DFT results

r2SCAN+rVV10 and r2SCAN run on AsF7Pb [P-1] finished: electron Frohlich coupling = 7.72, hole Frohlich coupling = 14.8, mean longitudinal polar phonon = 30 meV
DFT (r2SCAN) run on CsCuO2 [Cmcm] finished: rms displacement along one axis at 0 K (Cs) = 0.048 Å, rms displacement along one axis at 0 K (Cu) = 0.043 Å, rms displacement along one axis at 0 K (O) = 0.067 Å